ZnGa2SiAs4 (space group I-42m), P on Si's site by r2SCAN with HSE06 band edges -> emission bandwidth at room temperature for hole capture by a center of charge 0 0.23 eV
SnAlSbO$_{6}$ (space group P$\bar{3}$1c, trigonal), Mg-for-Al substitution by r2SCAN with HSE06 band edges (remark: further charges may be stable) -> spectral width of the emission at room temperature (e⁻ capture, initial q = 0) 0.65 eV
BaTi2F10 (space group C2/c), F vacancy, site 8f at 0.08 0.36 0.55 by r2SCAN with HSE06 band edges (remark: further charges may be stable; Its formation energy is below zero at every Fermi level, so either the crystal takes up this defect in bulk, or a competing phase that would limit it isn't listed) -> emission bandwidth at room temperature for hole capture by a center of charge 0 0.78 eV
ordered Ga$_{0.25}$Al$_{0.75}$N (space group Pmn2$_{1}$, orthorhombic), C-for-N substitution, site 2a at 0 0.17 0.39 by r2SCAN with HSE06 band edges -> spectral width of the emission at room temperature (e⁻ capture, initial q = 0) 0.59 eV